DFT results

According to a learned potential, which relaxed it where DFT didn't, ClCsSrTe (space group No. 129) has a MLIP-optimized volume of 37.76 Å^3/atom, a MLIP formation energy of the MLIP-relaxed structure of -2.107 eV per atom and a distance to the convex hull for the structure optimised solely with a machine-learnt potential of 46 meV/atom.

At the a learned potential, which relaxed it where DFT didn't level, Mn3Na3Ni2O8 (space group No. 148) shows a MLIP-optimized volume of 9.96 Å^3/atom, a MLIP formation energy of the MLIP-relaxed structure of -1.797 eV per atom and a distance to the convex hull for the structure optimised solely with a machine-learnt potential of 60 meV/atom.

According to the learned potential PET-MAD, at its own relaxed structure and not DFT's, RbAuZrTe3 (space group P21/m) has a MLIP-optimized volume of 32.70 Å^3/atom, a MLIP formation energy of the MLIP-relaxed structure of -0.965 eV per atom and a distance to the convex hull for the structure optimised solely with a machine-learnt potential of -21 meV/atom.

According to the learned potential PET-MAD, at its own relaxed structure and not DFT's, CuF4Sr (space group No. 127) has a MLIP-optimized volume of 14.12 Å^3/atom, a MLIP formation energy of the MLIP-relaxed structure of -2.939 eV per atom and a distance to the convex hull for the structure optimised solely with a machine-learnt potential of 45 meV/atom.

According to the learned potential PET-OMATPES, at its own relaxed structure and not DFT's, Eu2SiO4 (europium(II) orthosilicate) (space group No. 40) has a MLIP-optimized volume of 14.45 Å^3/atom, a MLIP formation energy of the MLIP-relaxed structure of -3.189 eV per atom and a distance to the convex hull for the structure optimised solely with a machine-learnt potential of -14 meV/atom.

According to the learned potential PET-OMATPES, at its own relaxed structure and not DFT's, Au5EuGe3Rb (space group No. 129) has a MLIP-optimized volume of 22.37 Å^3/atom, a MLIP formation energy of the MLIP-relaxed structure of -0.371 eV per atom and a distance to the convex hull for the structure optimised solely with a machine-learnt potential of 55 meV/atom.

At the a learned potential, which relaxed it where DFT didn't level, Ca3Mg3Sb4 (space group No. 220) shows a MLIP-optimized volume of 28.15 Å^3/atom, a MLIP formation energy of the MLIP-relaxed structure of -0.641 eV per atom and a distance to the convex hull for the structure optimised solely with a machine-learnt potential of 294 meV/atom.

According to a learned potential, which relaxed it where DFT didn't, CuS6Ti2Zr (space group No. 148) has a MLIP-optimized volume of 18.28 Å^3/atom, a MLIP formation energy of the MLIP-relaxed structure of -1.372 eV per atom and a distance to the convex hull for the structure optimised solely with a machine-learnt potential of 44 meV/atom.

According to the learned potential PET-MAD, at its own relaxed structure and not DFT's, Cl11K2Ta2 (space group No. 87) has a MLIP-optimized volume of 32.56 Å^3/atom, a MLIP formation energy of the MLIP-relaxed structure of -1.742 eV per atom and a distance to the convex hull for the structure optimised solely with a machine-learnt potential of 69 meV/atom.

According to a learned potential, which relaxed it where DFT didn't, EuNiIr (space group Imma) has a MLIP-optimized volume of 16.69 Å^3/atom, a MLIP formation energy of the MLIP-relaxed structure of -0.423 eV per atom and a distance to the convex hull for the structure optimised solely with a machine-learnt potential of -14 meV/atom.

At the the learned potential PET-OMATPES, at its own relaxed structure and not DFT's level, PTiV (space group No. 189) shows a MLIP-optimized volume of 13.52 Å^3/atom, a MLIP formation energy of the MLIP-relaxed structure of -1.081 eV per atom and a distance to the convex hull for the structure optimised solely with a machine-learnt potential of 76 meV/atom.

According to a learned potential, which relaxed it where DFT didn't, CoMn2O4 (space group Cmcm) has a MLIP-optimized volume of 9.51 Å^3/atom, a MLIP formation energy of the MLIP-relaxed structure of -1.741 eV per atom and a distance to the convex hull for the structure optimised solely with a machine-learnt potential of 128 meV/atom.

According to a learned potential, which relaxed it where DFT didn't, CFNSi2 (space group No. 29) has a MLIP-optimized volume of 11.47 Å^3/atom, a MLIP formation energy of the MLIP-relaxed structure of -1.371 eV per atom and a distance to the convex hull for the structure optimised solely with a machine-learnt potential of 69 meV/atom.

At the the learned potential PET-MAD, at its own relaxed structure and not DFT's level, In3Rh2 (space group No. 139) shows a MLIP-optimized volume of 18.34 Å^3/atom, a MLIP formation energy of the MLIP-relaxed structure of -0.380 eV per atom and a distance to the convex hull for the structure optimised solely with a machine-learnt potential of 101 meV/atom.

According to a learned potential, which relaxed it where DFT didn't, Be16Si7Ti6 (space group No. 174) has a MLIP-optimized volume of 11.17 Å^3/atom, a MLIP formation energy of the MLIP-relaxed structure of -0.245 eV per atom and a distance to the convex hull for the structure optimised solely with a machine-learnt potential of 89 meV/atom.

According to a learned potential, which relaxed it where DFT didn't, AsBa2O2Ti (space group No. 123) has a MLIP-optimized volume of 19.78 Å^3/atom, a MLIP formation energy of the MLIP-relaxed structure of -2.268 eV per atom and a distance to the convex hull for the structure optimised solely with a machine-learnt potential of 174 meV/atom.

At the a learned potential, which relaxed it where DFT didn't level, Ba2O5Ti2 (space group No. 139) shows a MLIP-optimized volume of 14.32 Å^3/atom, a MLIP formation energy of the MLIP-relaxed structure of -3.134 eV per atom and a distance to the convex hull for the structure optimised solely with a machine-learnt potential of 84 meV/atom.

At the the learned potential PET-MAD, at its own relaxed structure and not DFT's level, Bi3O4S2Y (space group No. 38) shows a MLIP-optimized volume of 17.46 Å^3/atom, a MLIP formation energy of the MLIP-relaxed structure of -1.631 eV per atom and a distance to the convex hull for the structure optimised solely with a machine-learnt potential of 52 meV/atom.

At the a learned potential, which relaxed it where DFT didn't level, GePt4Y9 (space group No. 12) shows a MLIP-optimized volume of 24.84 Å^3/atom, a MLIP formation energy of the MLIP-relaxed structure of -0.871 eV per atom and a distance to the convex hull for the structure optimised solely with a machine-learnt potential of 93 meV/atom.

According to a learned potential, which relaxed it where DFT didn't, Ba2O9Re2 (space group No. 148) has a MLIP-optimized volume of 16.85 Å^3/atom, a MLIP formation energy of the MLIP-relaxed structure of -2.052 eV per atom and a distance to the convex hull for the structure optimised solely with a machine-learnt potential of 228 meV/atom.

At the the learned potential PET-OMATPES, at its own relaxed structure and not DFT's level, FeO3Sb (space group No. 13) shows a MLIP-optimized volume of 15.08 Å^3/atom, a MLIP formation energy of the MLIP-relaxed structure of -1.374 eV per atom and a distance to the convex hull for the structure optimised solely with a machine-learnt potential of 113 meV/atom.

At the a learned potential, which relaxed it where DFT didn't level, Li3S4V (space group No. 43) shows a MLIP-optimized volume of 19.77 Å^3/atom, a MLIP formation energy of the MLIP-relaxed structure of -1.132 eV per atom and a distance to the convex hull for the structure optimised solely with a machine-learnt potential of 122 meV/atom.

At the a learned potential, which relaxed it where DFT didn't level, Rb3MnH5 (space group P63/mcm) shows a MLIP-optimized volume of 18.60 Å^3/atom, a MLIP formation energy of the MLIP-relaxed structure of -0.053 eV per atom and a distance to the convex hull for the structure optimised solely with a machine-learnt potential of 146 meV/atom.

According to a learned potential, which relaxed it where DFT didn't, CsTlAl2O4 (space group C2) has a MLIP-optimized volume of 16.35 Å^3/atom, a MLIP formation energy of the MLIP-relaxed structure of -2.640 eV per atom and a distance to the convex hull for the structure optimised solely with a machine-learnt potential of 18 meV/atom.